## pristine TiN(100) against an amorphous SiO2 surface carrying 4.1 OH groups per nm², initial uptake of (1-ethyl-1,4-cyclohexadiene)(ethylbenzene)ruthenium after the inhibitor ethanol (100 Pa; a layer with a one-molecule gap in each cell wherever it stays), precursor at 10 Pa
transition-state theory on r2SCAN+rVV10 (no better than guessing on published processes) results
remark: this method missed its lab check on sticking probabilities; first steps on ideal surfaces, not a film's selectivity; one patch of a glass that a learned potential made; the limits are for a further step that takes 1 s or no time; the reference surface relaxed to a lower form; the slab has a lower form; this approach missed its lab check on selectivity; uptake on SiO2 is rough; uptake on TiN(100) may be too low
lower-bound estimate of the decadic logarithm of the uptake-rate ratio of TiN(100) to SiO2 at 150 °C: -45.9
lower-bound estimate of the decadic logarithm of the uptake-rate ratio of TiN(100) to SiO2 at 250 °C: -37.9
lower-bound estimate of the decadic logarithm of the uptake-rate ratio of TiN(100) to SiO2 at 350 °C: -31.9
log10 of the TiN(100)/SiO2 uptake rate ratio, upper limit, at 150 °C: -41.5
log10 of the TiN(100)/SiO2 uptake rate ratio, upper limit, at 250 °C: -30.7
log10 of the TiN(100)/SiO2 uptake rate ratio, upper limit, at 350 °C: -24.3